First-principles data

Within PBEsol, with HSE06's band energies, O3 Sr1 Zn2 in Immm is found to have a hole momentum relaxation time of 9 fs, a μh (best axis, full matrix elements) of 31 cm2/V·s, a magnitude of the Seebeck coefficient at a hole concentration of 10¹⁸ cm⁻³ in that model of 600 uV/K, a HSE06 valence-band density-of-states mass of 3.23 m_0 and a weighted hole mobility μ(m*_DOS/me)^(3/2) of 80 cm2/V·s.

chalcopyrite CuGaS2 (carriers: both) was studied in PBEsol, with HSE06's band energies, where its hole momentum relaxation time equals 51 fs, its magnitude of the Seebeck coefficient at a hole concentration of 10¹⁸ cm⁻³ in that model equals 440 uV/K, its acoustic-phonon share of the inverse hole mobility 1/μh (nearest 5%) equals 5 %, its HSE06 valence-band density-of-states mass equals 0.84 m_0 and its μ_amb equals 180 cm2/V·s.

Ba1 Sn2 Te3 in P-3m1 (carriers: both) was studied in PBEsol, with HSE06's band energies, where its hole momentum relaxation time equals 27 fs, its magnitude of the Seebeck coefficient at a hole concentration of 10¹⁸ cm⁻³ in that model equals 300 uV/K, its acoustic-phonon share of the inverse hole mobility 1/μh (nearest 5%) equals 0.00 %, its HSE06 valence-band density-of-states mass equals 0.25 m_0 and its μ_amb equals 215 cm2/V·s.